Computed values

According to r²SCAN+rVV10, the band of the skeletal bend at C bonded to O, Ru and W (mixed with the skeletal bend at W bonded to four C and four Ru; the lower in wavenumber of 2 such; one mode per cell) at the reacting site after the step W(CO)5* → W(CO)4* + CO* (earlier: W(CO)6 dissociates at its bond to CO) on bare Ru(0001) (1.0 nm² cell) (remark: such values missed their lab check in r2SCAN+rVV10; the product may have lower forms) has a harmonic wavenumber of 350 cm^-1.
According to DFT (PBEsol), Sb randomly substituted for Si in CoSi$_2$ (space group Fm$\bar{3}$m) (Si-site fraction 18%, overall site fraction 12.1/100) has a typical Sb–Sb NN distance of 2.95 Å, a typical distance d(Sb–Co) to the closest Co atom of 2.42 Å, a typical distance d(Sb–Si) to the closest Si atom of 2.76 Å, a typical Co–Co NN distance of 3.72 Å, a typical distance d(Co–Si) to the closest Si atom of 2.27 Å and a typical Si–Si NN distance of 2.61 Å.